First-principles data

Task: estimate the revPBE result for a (001) film of AuSn4 (about 10 Å thick).
Answer: DOS within ~0.2 eV of EF 0.471 states/eV per atom

Task: estimate the GGA-PBE result for Fe2PCl [P4mm].
Answer: DOS within ~0.2 eV of EF 0.630 states/eV per atom, ⟨vF⟩ 2.559 10⁵ m/s, spin polarization around the Fermi energy -23.92 % and maximum spin magnetic moment on a single atom 2.067 Bohr magnetons